Computed values

| Compound | Symmetry | Functional | Remark | Volume [Å³/atom] |
|---|---|---|---|---|
| CrMoPt₆ | P6̄m2 | TM | - | 14.8 |
| Sr2CrO3 | Immm | PBEsol | doubtful | 14.4 |
| CaPb₂SnS₄ | P2/m | HSE06 | - | 25.3 |
| Fr₄Mg₂SeS₃ | Cm | PET-MAD-S 1.6 (machine-learned potential) | doubtful: it relaxed to a cell whose proportions differ from the given one's by over 8% | 36.1 |
| SrBiVO₅ | P1̄ | HSE06 | - | 16.2 |
| Sc5Si3 | I4/mcm | PBEsol | - | 18.6 |
| L21 Co₂MnGa | - | SevenNet-0 (machine-learned potential) | - | 11.7 |
| Sc₅PtIn₄ | P4/mmm | PET-OMat-S (machine-learned potential) | - | 21.8 |
| ordered MoP₁.₅As₀.₅ | Cm | PET-OMAD-S (machine-learned potential) | - | 14.9 |
| Co₅Ag₃ | Cmmm | LDA | - | 12.4 |
| Na₂CdSTe | P3m1 | PBEsol | - | 25.7 |
| Tl2TaCl6 | P-3m1 | r2SCAN | - | 27.1 |
| Sc₅ZrIn₄ | P4/mmm | r2SCAN | - | 22.6 |
| SnAs | P6₃/mmc | r2SCAN | - | 24.2 |
| PdNi2Sn4 | P-1 | MACE-MPA-0 (machine-learned potential) | - | 19.3 |
| LaYGa₂Al₂ | P3̄m1 | PBEsol | - | 22.2 |